{"formula": "Cl atom loss from gaseous MoCl3(NH2) to form MoCl2(NH2)", "xc": "r2SCAN-D4//ωB97X-D3(BJ)", "remark": "not checked against measurements", "dissociation energy at 0 K [eV]": 3.58}
{"formula": "organosilicate glass (SiCOH) with one methyl group to each Si (modelled as Si22C22O33H66)", "case": "one Ar atom, at one cell's bottleneck, centred 1.78 Å from the nearest atom of the undisturbed glass, closest contact Ar to H 2.56 Å", "xc": "rev-vdW-DF2 on r2SCAN+rVV10 geometries", "remark": "not checked against measurements; the glass is a bond-switching model", "permeation barrier (highest point on the lowest-barrier path through the glass, relative to the free gas) [eV]": 0.58, "overall diffusion barrier along the optimal minimum-energy path (MEP) through the glass, referenced to the lowest-energy site [eV]": 0.71}